formula; symmetry; case; method; remark; surface formation energy [J m-2]
Zr3ZnO(110) surface; Cmcm; 12.9 Å film; r²SCAN; -; 1.91
Rh4InSn6(001) surface; I-42m; 4.8 Å film; HISS; doubtful: it includes the strain energy of another functional's geometry; 1.21
Sc4Pd2Ag(0001) surface; R-3m; 7.4 Å film; HSE; doubtful: it includes the strain energy of another functional's geometry; 1.04
Ra2SrPo3(10-10) surface; P-3m1; 13.1 Å film; GGA-PBEsol; doubtful: the cell's symmetry or starting geometry may have kept it from a lower structure; 0.65
Pd7GaAs2; I4/mmm; (100) surface, 3.9 Å film; WC; doubtful: it includes the strain energy of another functional's geometry; 1.37
Ti3Mo2; R-3m; (0001) surface, 9.1 Å film; HSE12s; doubtful: it includes the strain energy of another functional's geometry; 2.65
SrCu2Se2(10-11) surface; P-3m1; 9.5 Å film; r²SCAN; -; 0.25
Mg4NiCu; P4/mcc; (101) surface, 4.0 Å film; TM; doubtful: it includes the strain energy of another functional's geometry; 1.25
CuBiS2; R-3m; (11-20) surface, 4.2 Å film; r²SCAN; -; 0.17
CaPdAs2(001) surface; Cmcm; 4.6 Å film; GGA-PBEsol; -; 0.64
Au2GaSn2; Cmc21; (010) surface, 13.0 Å film; vdW-DF-cx; doubtful: it includes the strain energy of another functional's geometry; 0.57
Rb3Li2I5(010) surface; Immm; 6.1 Å film; HISS; doubtful: it includes the strain energy of another functional's geometry; 0.09
YPt2Al(10-10) surface; P63/mmc; 3.7 Å film; GGA-PBEsol; -; 2.01
NbRu5Si4(110) surface; P4/mmm; 6.2 Å film; HSE; doubtful: it includes the strain energy of another functional's geometry; 2.24
ReGaSi(110) surface; P4/nmm; 4.5 Å film; vdW-DF-C09; doubtful: it includes the strain energy of another functional's geometry; 2.52
Ti2InN; R3m; (11-20) surface, 7.6 Å film; r²SCAN; -; 1.90